Task: estimate the r2SCAN+rVV10 result for tetragonal Al4GaN4As (I-4m2) (under uniaxial strain of +3% in the [001] direction).
Answer: calculated band gap 0.00 eV

Task: estimate the DFT (r2SCAN) result for Hf2Ti2Si3 (C2/m).
Answer: density 7.678 g/cm³, mean distance to the nearest neighbour 2.593 Å, lattice constant a 9.895 Å, lattice constant b 3.631 Å, lattice constant c 6.950 Å and β of the conventional cell 111.6 °